When a dilute Cu solute in TaW2Mo (P1) is calculated with r²SCAN, the ΔH$_{sol}$(Cu) is 1.87 eV, the Cu solution enthalpy at saturation is 1.87 eV, the relaxation volume of the Cu solute is -2.5 Å3 and the enthalpy of solution at saturation relative to that from the pure element is 0.00 eV.
We ran r²SCAN on a dilute Cu solute in TaW$_3$ (Pm-3n, cubic) and found that its ΔH$_{sol}$(Cu) is 0.20 eV, its Cu solution enthalpy at saturation is 0.20 eV, its relaxation volume of the Cu solute is -6.9 Å3 and its enthalpy of solution at saturation relative to that from the pure element is 0.00 eV.
We ran r²SCAN on a dilute Cu solute in W$_3$B$_2$C$_2$ (P6$_3$/mmc, hexagonal) and found that its ΔH$_{sol}$(Cu) is 3.65 eV, its Cu solution enthalpy at saturation is 3.65 eV, its relaxation volume of the Cu solute is -1.6 Å3 and its enthalpy of solution at saturation relative to that from the pure element is 0.00 eV.
We ran r²SCAN on a dilute Cu solute in Ti$_6$CN$_3$ (P2$_1$/m, monoclinic) and found that its ΔH$_{sol}$(Cu) is 1.38 eV, its Cu solution enthalpy at saturation is 1.40 eV, its relaxation volume of the Cu solute is 9.8 Å3 and its enthalpy of solution at saturation relative to that from the pure element is 0.02 eV.
When a dilute Cu solute in ScZr$_3$N$_4$ (Pm-3m, cubic) is calculated with r²SCAN, the ΔH$_{sol}$(Cu) is 1.04 eV, the Cu solution enthalpy at saturation is 1.04 eV, the relaxation volume of the Cu solute is -0.4 Å3 and the enthalpy of solution at saturation relative to that from the pure element is 0.00 eV.
We ran r²SCAN on a dilute Cu solute in CoRu3 (P63/mmc) and found that its ΔH$_{sol}$(Cu) is 0.55 eV, its Cu solution enthalpy at saturation is 0.55 eV, its relaxation volume of the Cu solute is 1.4 Å3 and its enthalpy of solution at saturation relative to that from the pure element is 0.00 eV.
We ran r²SCAN on a dilute Cu solute in B19 WIr (Pmma) and found that its ΔH$_{sol}$(Cu) is 0.76 eV, its Cu solution enthalpy at saturation is 0.76 eV, its relaxation volume of the Cu solute is -1.9 Å3 and its enthalpy of solution at saturation relative to that from the pure element is 0.00 eV.
We ran r²SCAN on a dilute Cu solute in MoOsSi (Pnma, orthorhombic) and found that its ΔH$_{sol}$(Cu) is 0.35 eV, its Cu solution enthalpy at saturation is 0.35 eV, its relaxation volume of the Cu solute is -3.1 Å3 and its enthalpy of solution at saturation relative to that from the pure element is 0.00 eV.
We ran r²SCAN on a dilute Cu solute in VW$_8$ (I4/mmm, tetragonal) and found that its ΔH$_{sol}$(Cu) is 1.80 eV, its Cu solution enthalpy at saturation is 1.80 eV, its relaxation volume of the Cu solute is -0.7 Å3 and its enthalpy of solution at saturation relative to that from the pure element is 0.00 eV.
We ran r²SCAN on a dilute Cu solute in ScZrW3C5 (P3m1) and found that its ΔH$_{sol}$(Cu) is 2.81 eV, its Cu solution enthalpy at saturation is 2.81 eV, its relaxation volume of the Cu solute is 10.3 Å3 and its enthalpy of solution at saturation relative to that from the pure element is 0.00 eV.
We ran r²SCAN on a dilute Cu solute in Ta$_6$BCN (P312, trigonal) and found that its ΔH$_{sol}$(Cu) is 2.91 eV, its Cu solution enthalpy at saturation is 3.07 eV, its relaxation volume of the Cu solute is -2.5 Å3 and its enthalpy of solution at saturation relative to that from the pure element is 0.15 eV.
When a dilute Cu solute in Hf$_4$NbC$_4$N (I4/m, tetragonal) is calculated with r²SCAN, the ΔH$_{sol}$(Cu) is 2.82 eV, the Cu solution enthalpy at saturation is 2.82 eV, the relaxation volume of the Cu solute is 1.0 Å3 and the enthalpy of solution at saturation relative to that from the pure element is 0.00 eV.